According to HSE06, Hf substituting for Fe in FeGe2 (space group I4/mcm) (1 in 8) (remark: doubtful) has a net magnetic moment of the simulation cell (spin only) of 14.02 Bohr magnetons.

According to rev-vdW-DF2, a bromine atom occupying a tellurium lattice site in ordered MoSe1.5Te0.5 (space group P-6m2) (1 out of 6) (remark: doubtful) has a net magnetic moment of the simulation cell (spin only) of 0.237 Bohr magnetons and a maximum atom-resolved spin moment of 0.045 Bohr magnetons.

According to PBEsol, a neutral sodium antisite on the tin site in CdNa2O4Sn (space group P2/m) (supercell size: 32 atoms) has a net magnetic moment of the simulation cell (spin only) of 3 Bohr magnetons and a maximum atom-resolved spin moment of 0.407 Bohr magnetons.

At the B3LYP level, As substituting for S (site 1 of 5) in CdZn5S5Se (space group Cm) (1 in 15) (remark: doubtful) shows a net magnetic moment of the simulation cell (spin only) of 0.000 Bohr magnetons and a maximum atom-resolved spin moment of 0.000 Bohr magnetons.